HfTiZr6Pd4 (I4mm)
functional: HSE06
theoretical energy gap: 0.00 eV

monoclinic Ge10SiC (Cm), neutral Ge_i, 36-atom cell, from the pure elements
functional: HSE06
remark: doubtful: it includes the strain energy of another functional's geometry
energy of formation: 0.85 eV

NbCo2Al3 (P4/mmm), (110) surface, 8.0 Å film
functional: SevenNet-l3i5 (machine-learned potential)
surface energy γ: 1.84 J/m²

Cs2TeO2F4 (C2/m), Cl substituting for O, 1 in 8
functional: r2SCAN
substitution energy E_sub: 0.88 eV

tetragonal Ga5PAs4 (I-4m2)
functional: WC
me*: 0.04 m_0

monoclinic AlIn5P4Sb2 (Pm)
functional: r2SCAN
mean interatomic distance between phosphorus and its 4 nearest neighbouring atoms: 2.578 Å

VTeSe4 (C2/m), sheet, 3 layers
functional: LDA
magnetic moment: 0.17 Bohr magnetons per atom

monoclinic SnV2ZrSe8 (P2/m)
functional: LDA
average DOS within approximately ±0.4 eV of the Fermi level: 0.658 states/eV per atom
spin polarization around the Fermi energy: 56.48 %
largest on-site spin moment: 1.377 μ_B